{"formula": "the aqueous cleavage of the Ga-N bond of Ga(OH)2(H2O)-NH2 (a cluster model of GaN) by H3PO4", "case": "3 further explicit waters, etchant at 1 mol/L, a path on which the metal first binds the new group", "xc": "ωB97M-V/C-PCM//B3LYP-D4", "remark": "this method missed its lab check; the metal has fewer neighbors than in many solids, so may react far more easily than its film; the metal may hold too few waters; ωB97M-V's barriers on metals are below measured ones", "free energy of activation ΔG_act (25 °C, max. rise from reactants or any prior minimum) [kJ mol⁻¹]": 59.6, "log10 of the per-bond transition state theory rate in s⁻¹ at 25 °C in 1 M etchant": 2.3}
{"formula": "diamond cubic silicon", "case": "Bᵢ defect, total magnetic moment 0 μB for q = +1 and 1 μB for q = 0", "xc": "DD-r2SCAN", "remark": "one charge is never the lowest (negative U); the carrier changes its orbital on the way; such barriers missed their lab check, and real ones can be far lower", "classical thermal barrier for hole capture from the 1D configuration-coordinate model, starting charge state 0 [eV]": 0.09}
{"formula": "O-site F dopant in amorphous InGaZnO (In/Ga/Zn = 3/1/2)", "case": "site average", "xc": "DD-PBE0", "remark": "a learned potential made the glass; not checked against measurements; some sites trap no further electrons; some of its traps are shallow in r2SCAN, and may ionise in a larger cell", "E_CBM - E(+/-) [eV]": -0.51}
{"formula": "amorphous Si₃N₄ surface with 4.3 NH₂ nm⁻² and 4.3 NH nm⁻²", "case": "3-hexyne adsorbed, in-plane cell area 1.16 nm²", "xc": "transition-state theory on r2SCAN+rVV10", "remark": "not checked against measurements; one patch of a glass that a learned potential made; the slab has a lower form", "Arrhenius activation energy of molecular desorption at 250 °C [eV]": 0.64, "log10 of the desorption prefactor of the molecularly adsorbed species in s⁻¹ at 250 °C": 16.9, "log10 of the rate constant for non-dissociative desorption in s⁻¹ at 150 °C": 9.3, "log10 of the rate constant for non-dissociative desorption in s⁻¹ at 250 °C": 10.7, "log10 of the rate constant for non-dissociative desorption in s⁻¹ at 350 °C": 11.7, "log10 of the rate constant for non-dissociative desorption in s⁻¹ at 450 °C": 12.4}
{"formula": "bare m-ZrO₂(-111) surface", "case": "top Zr atom (originally bonded to 6 O) carrying 1 HCOO (the surface has 1 H on its O atoms), 1.33 nm² slab cell", "xc": "r2SCAN+rVV10", "atoms-in-molecules (AIM) Bader charge of Zr [e]": 2.72, "total ligand charge by Bader partitioning [e]": -0.75, "displacement of the Zr atom away from the surface [Å]": 0.05, "bond length from the Zr atom to its nearest bonded surface atom [Å]": 2.09, "number of bonds still linking the Zr atom to the surface": 6}
{"formula": "InGaZnO₄ in a low-density amorphous state at 5.24 g/cm³", "case": "Ga atom (bonded to 4 O at 1.83 to 1.91 Å), pristine, quenched model 1", "xc": "LAK on r2SCAN geometries", "remark": "such values missed their lab check; a learned potential made the glass", "nuclear quadrupole coupling constant C_Q of ⁷¹Ga [MHz]": -11.3}
{"formula": "P42/nmc HfO₂ with 50 cation% Zr layered plane by plane into adjacent cation planes normal to the polar phase's b-axis", "case": "σ = 0, Hf₁₆Zr₁₆O₆₄ supercell", "xc": "r2SCAN+rVV10", "average volume per cation [Å³]": 33.26}
{"formula": "clean TiN(100) surface", "case": "reaction RuCp2 → C10H9Ru* + H* (by C-H scission, with the H going to the surface's N; RuCp2 = bis(cyclopentadienyl)ruthenium) at a full inhibitor layer of 3-hexyne (bound by hexyne → C6H9* + ½ H2; 2.8 per nm²), in-plane cell area 1.78 nm²", "xc": "optB88-vdW//r2SCAN+rVV10", "remark": "not checked against measurements; a spectator ligand has slipped on or left its metal; an unconfirmed saddle; its electronic state is in doubt", "energy barrier with respect to the adsorbed state [eV]": 3.39}